DFT results

Within PBEsol, tetragonal MgHg2Zn2Te5 (space group #119) is found to have an orientationally averaged effective hole mass (harmonic average) of 0.106 m₀, a VRH shear modulus G of 16.37 GPa, an E_Hill of 43.65 GPa, a c11 of 70.25 GPa and a c12 of 23.51 GPa.
The N_i^{0} defect in tetragonal Sc4Rh3Cu (space group #123) (simulation box of 32 atoms) was studied in PBEsol, where its DOS near EF (about ±0.4 eV) equals 0.459 states/eV per atom.
Within PBEsol, rhombohedral Sc2N (space group #166) is found to have a ΔEf of -1.38 eV atom⁻¹.
Within r²SCAN, monoclinic Sn3Ge2Si (010) (space group #8) (H-terminated 4.3 Å slab) is found to have a surface energy referenced to the bulk and molecular H2 of 0.363 J m-2.
The V_Lu^{0} defect in hexagonal LuAl3C3 (space group #194) (pure-element reservoirs, 56-atom supercell) was studied in SCAN+rVV10 (remark: doubtful: it includes the strain energy of another functional's geometry), where its defect formation enthalpy ΔHf equals 6.70 eV.
Within AM05, monoclinic Zr3Ta2C5 (100) (space group #12) (18.7 Å thin film) is found to have a work function Φ of 4.17 eV.
Within r2SCAN+rVV10, Cu substituting for Ge in Fe13Ge3 (space group Pm-3m) (1 in 6) is found to have a substitution energy of 0.67 eV.
triclinic InGa3PAs3 (010) (space group #1) (8.1 Å thin film) was studied in optPBE-vdW, where its computed energy gap equals 1.15 eV.